DFT results

According to RPBE, interstitial S at the (10 6̄ 4̄ 1)/(8 6̄ 2̄ 9̄) asymmetric grain boundary (70°) of hcp Ru (site ranked 25 of 76 from the most stable by a learned potential, 0.99 solute atoms per nm²) (remark: not checked against measurements) has a segregation energy from its most stable site in bulk Ru (negative if bound) of -1.77 eV.